Calculated properties

Crystal  Symmetry  System  Theory  Remark  Result
InGa3BSb5  #160  -  r2SCAN  -  density ρ 5.616 g/cm³; avg. NN distance r_NN 2.566 Å; length of lattice vector a 4.276 Å; unit cell dimension c 52.85 Å; average distance from the Sb site to the atoms in its nearest-neighbour shell 2.630 Å
cadmium zirconate  #62  lattice fixed to that of CaZrO3  r²SCAN+D3(BJ)-ATM  without LO-TO splitting  highest Γ-point phonon frequency 741 cm^-1
TaRh2B4  Immm  -  SOGGA11  -  average DOS within approximately ±0.2 eV of the Fermi level 0.229 states/eV per atom
Sr2GeSiN4  #82  -  r2SCAN  doubtful  m_e* 0.35 mₑ
Cs2SiAsP  #46  -  HSE06  -  heat of formation -0.54 eV/atom
Sc2InAl2N5  #166  -  HSE06  doubtful: it includes the strain energy of another functional's geometry  heat of formation -1.22 eV/atom
Hf3W3Ge2Si  #189  -  rMS-RPBEl  -  average DOS within approximately ±0.2 eV of the Fermi level 0.929 states/eV per atom
BaGaAlSe4  #125  -  PET-OMat-S (machine-learned potential)  -  elastic tensor component C44 12.72 GPa; frequency of the highest optical mode at Γ in the computed cell 379.8 cm^-1; ν (Hill average) 0.274; longitudinal sound speed in the polycrystalline material 3.208 km s⁻¹; v_t (polycrystal) 1.789 km s⁻¹; Debye temperature from elastic constants 190.3 K